Simulation summary

1. zinc blende CdO, (110) face, 9.0 Å thin film: SevenNet-0 (machine-learned potential) γ_surf 0.66 J/m² [experiment: CdO (Fm-3m): mean surface energy 0.5 J/m² (rough surface enthalpy from heat of dissolution of powder, heat of solution calorimetry)]
2. Ag₂CuSn (P2₁/m), (010) face, 9.1 Å thin film: LDA (remark: doubtful: it includes the strain energy of another functional's geometry) γ_surf 1.14 J/m²
3. ordered Hf₀.₅Zr₀.₅N (I4₁/amd), (001) face, 4.6 Å thin film: rev-vdW-DF2 γ_surf 1.88 J/m²
4. WMo4 (C2/m), (100) surface, 12.9 Å film: BLYP (remark: doubtful: it includes the strain energy of another functional's geometry) γ_surf 2.31 J/m²
5. anatase-type SnO₂, (110) face, 7.1 Å thin film: PBEsol γ_surf 1.43 J/m²
6. Li₃InGa (R3m), (11-20) face, 9.2 Å thin film: PBE γ_surf 0.66 J/m²
7. L12 AuPd3 (Pm-3m), (111) surface, 11.3 Å film: EAM (force field) γ_surf 1.36 J/m²
8. wurtzite HgSe, (11-20) face, 8.7 Å thin film: LDA (remark: doubtful: it includes the strain energy of another functional's geometry) γ_surf 0.26 J/m²
9. YMnSi (P4/nmm), (100) surface, 5.8 Å film: PBEsol γ_surf 1.82 J/m²
10. Al6As5P (Cm), (010) surface, 12.1 Å film: r2SCAN γ_surf 0.86 J/m²
11. CdHgS2 (P3m1), (11-20) surface, 6.2 Å film: vdW-DF-cx (remark: doubtful: it includes the strain energy of another functional's geometry) γ_surf 0.41 J/m²
12. rock-salt ScC (Fm-3m), (001) surface, 18.5 Å film: rVV10 γ_surf 1.56 J/m²
13. NaInF4 (R-3m), (11-20) surface, 3.9 Å film: PBE γ_surf 0.19 J/m²
14. YScInN3 (P3m1), (11-20) surface, 10.1 Å film: SevenNet-l3i5 (machine-learned potential) γ_surf 1.74 J/m²
15. TiSiGe (C2/m), (100) face, 6.9 Å thin film: LDA (remark: doubtful: it includes the strain energy of another functional's geometry) γ_surf 1.71 J/m²
16. γ′-WCo₃, (111) face, 8.3 Å thin film: revPBE (remark: doubtful: it includes the strain energy of another functional's geometry) γ_surf 2.69 J/m²